Calculated properties

optB88-vdW//rev-vdW-DF2 run on the reaction CH2CH* + O* → C2H2* + OH* on Ru(0001) (remark: not checked against measurements) finished: energy of reaction with all species adsorbed separately = 0.25 eV
HSE06-D3(BJ)//r²SCAN+rVV10 run on bare amorphous InGaZnO4, reaction BCl3 → BCl2* + Cl* (dissociative adsorption), 1.16 nm² cell (remark: not checked against measurements; one patch of a glass that a learned potential made) finished: reaction energy relative to the separated reactants = -3.21 eV, reaction energy (from the separated reactants to the product, at the best site found) = -3.39 eV
rev-vdW-DF2 run on surface reaction NH3* + I* ⟶ NH2* + HI* on the Al/Rh-terminated RhAl(110) slab (remark: not checked against measurements) finished: energy of reaction with all species adsorbed separately = 1.72 eV
RPBE//r²SCAN+rVV10 run on β-Si3N4(0001) bearing 6.0 NH2 groups and 6.0 NH groups per nm², reaction N-H* + HfBr4 → N-HfBr3* + HBr (first ligand exchange), periodic surface cell, 1.50 nm² (remark: not checked against measurements) finished: ΔE_rxn from the separated reactants to the separated products = 1.04 eV, reaction energy for the lowest-energy site found, between separated reactants and separated products = 0.62 eV, pre-desorption reaction energy, from separated reactants to adsorbed products = 1.13 eV, energy needed to release the adsorbed product into the gas phase = -0.09 eV
optB88-vdW//rev-vdW-DF2 run on Ni(CH3C(O)CC(CH3)O)* → Ni* + CH3C(O)CC(CH3)O* on NiAl(110) (mixed Al/Ni termination) (remark: this method puts whole depositions too far uphill) finished: energy of reaction with all species adsorbed separately = 0.17 eV
optB88-vdW//rev-vdW-DF2 run on TiH(NH)F(a) → Ti(NH)F(a) + H(a) on TiN(100)-N/Ti (remark: this method puts whole depositions too far uphill) finished: energy of reaction with all species adsorbed separately = 0.98 eV
r²SCAN+rVV10//rev-vdW-DF2 run on MoF5* → MoF4* + F* on Mo(321) (remark: this method puts whole depositions too far uphill) finished: energy of reaction with all species adsorbed separately = -1.57 eV
rev-vdW-DF2 run on iodine abstraction from adsorbed Al(CH3CH(CH2)CH3)2I by the aluminum-terminated (110) face of gamma-TiAl to leave Al(CH3CH(CH2)CH3)2 and I on the surface (remark: this method puts whole depositions too far uphill) finished: energy of reaction with all species adsorbed separately = -0.06 eV
optB88-vdW//rev-vdW-DF2 run on the reaction SiCl* → Cl* + Si* on Si-terminated CoSi2(111) (remark: not checked against measurements) finished: energy of reaction with all species adsorbed separately = 0.25 eV
rev-vdW-DF2 run on breakdown of RhCl(PF3)2 already adsorbed on rhodium (111) into RhCl(PF3)* and PF3* (remark: this method puts whole depositions too far uphill) finished: energy of reaction with all species adsorbed separately = -0.41 eV
HSE06-D3(BJ)//r²SCAN+rVV10 run on otherwise H-terminated Si(111), reaction SnCl4(g) → SnCl3* + Cl* (dissociative adsorption) at two neighbouring top atoms (bare Si and bare Si), periodic surface cell, 1.15 nm² (remark: not checked against measurements) finished: reaction energy relative to the separated reactants = -3.63 eV
RPBE//rev-vdW-DF2 run on cleavage of hydrogen from surface-bound CH3CH, with CH3C and H both staying adsorbed, on NiSi2(111) terminated by silicon (remark: not checked against measurements) finished: energy of reaction with all species adsorbed separately = 0.51 eV